Q: What does HSE give for CsNpSbO6 (space group No. 74)?
A: The calculated band gap is 2.93 eV.